DFT results

When AlP (F-43m) with 6.25% of the Al atoms replaced by Sn (1.5×10²¹ cm⁻³) (ordered array of charge-neutral dopants, undoped r2SCAN cell parameters, dopant point group -43m) is calculated with r2SCAN (remark: not checked against measurements), the mean nearest-neighbor distance of Sn is 2.517 Å, the displacement of Sn from the lattice site is 0.00 Å and the mean nearest-neighbor distance of the replaced atom in the undoped host is 2.372 Å.